With HSE06@PBE, we obtain for the (010) surface of Ge2STe in Cm (8.1 Å film) an electron affinity of 3.80 eV.
Calculations on the (010) surface of fergusonite YNbO4 in C2/c (10.9 Å film) with DFT (PBEsol) yield a γ_surf of 1.30 J m⁻².
Calculations on the neutral Li self-interstitial in LiPF6 (lithium hexafluorophosphate) in R-3 (32-atom supercell, +3% in-plane biaxial strain, (0001)-oriented in the ordered crystal's frame) with DFT (PBE) yield a maximum atomic displacement in the host lattice of 0.281 Å.
Calculations on a neutral F interstitial in Li2TaNbO6 in R3 (40-atom cell) with DFT (PBE) yield a maximum atomic displacement in the host lattice of 0.258 Å.
Calculations on the (010) surface plane of intermetallic LiZrNbCu in Pmm2 (10.9 Å slab) with DFT-LDA (remark: doubtful: it includes the strain energy of another functional's geometry) yield a γ_surf of 1.70 J m⁻².
Calculations on the (11-20) surface plane of hafnium molybdenum carbide HfMoC in P3m1 (4.7 Å slab) with RPBE yield a near-Fermi-level density of states (DOS, window half-width ≈ 0.2 eV) of 0.628 states/eV per atom.
Calculations on the cadmium indium gallium selenide CdInGaSe4 in I-4 with DFT-LDA yield an atomic volume of 25.4 A^3/atom.
With DFT (PBE), we obtain for a neutral Ti-on-Sr antisite in cubic SrTiO3 in Pm-3m (35-atom cell) (remark: doubtful: the moment doesn't fit the electron count, so bands are partly filled on this k-mesh) a total spin magnetic moment of the cell of 1.82 μ_B and a max. atomic spin moment m_s of 1.537 μ_B.